Calculated properties

| Crystal | System | Method | Remark | Common logarithm of the net per-site reaction rate in s⁻¹ at 150 °C, competition from other reactions ignored | Common logarithm of the net per-site reaction rate in s⁻¹ at 250 °C, competition from other reactions ignored | Common logarithm of the net per-site reaction rate in s⁻¹ at 350 °C, competition from other reactions ignored |
|---|---|---|---|---|---|---|
| clean TiN(100) | reaction [C6H6N]* + AlHMe2 → Me* + [C6H6N]AlHMe* (AlHMe2 = hydridodimethylaluminium) at a full inhibitor layer of aniline (bound by aniline → C6H6N* + ½ H2; 4.5 per nm²), less one molecule per cell,, 1.78 nm² cell, gas at 10 Pa | transition-state theory on r2SCAN+rVV10 | not checked against measurements; a lower path may exist; from a constrained structure, not a true saddle; in the adsorbed product the ligand only bridges to the surface; its electronic state is in doubt; the product can fall back, so it assumes a further step that takes 1 s; the top may be a constrained point on the way into the layer; the top of the way in, as none of the reaction's own was located; with estimated vibrations | -6.3 | -4.8 | -4.2 |
| hydroxylated h-La2O3(0001) with 10.0 OH nm⁻² | reaction [C4H9S]* + Ru(tmm)(CO)3 → [C4H9S]Ru(tmm)(CO)2* + CO (Ru(tmm)(CO)3 = tricarbonyl(trimethylenemethane)ruthenium) at a full inhibitor layer of butanethiol (bound by BuSH + OH* → C4H9S* + H2O; 5.8 per nm²), 1.20 nm² cell, gas at 10 Pa | transition-state theory on rev-vdW-DF2//r2SCAN+rVV10 | not checked against measurements; from a constrained structure, not a true saddle; the final products' energy is unknown; the slab has a lower form; the surface has many forms, and lower ones may exist; with estimated vibrations | -74.9 | -60.8 | -51.2 |